{"compound": "La2Ru2Al", "space_group": "Immm", "system": "neutral Ru vacancy, 35-atom cell, from the pure elements", "method": "HSE06", "remark": "doubtful: it includes the strain energy of another functional's geometry", "ΔE_f [eV]": 0.82}
{"compound": "ZnZr2Si", "space_group": "Amm2, #38", "system": "neutral Zr monovacancy (V_Zr) (next to 3 Si and 4 Zn), 28-atom supercell, elemental reference states", "method": "r2SCAN+rVV10", "ΔE_f [eV]": 3.98}
{"compound": "Zn4Mg3S5Se2", "space_group": "R3m, #160", "system": "substitutional Sb on the Se site (Sb_Se) (next to 4 Mg), 1 of 6 replaced", "method": "r2SCAN", "length of lattice vector a [Å]": 3.933, "cell length c [Å]": 69.10, "⟨d⟩ from the doped site to its 4 NNs [Å]": 2.719, "volume change per atom [%]": 1.273}
{"compound": "Mo4CrTa", "space_group": "P2/m, #10", "method": "HSE06", "mean density of states in a window of roughly ±0.4 eV centred on E_F [states/eV per atom]": 0.429}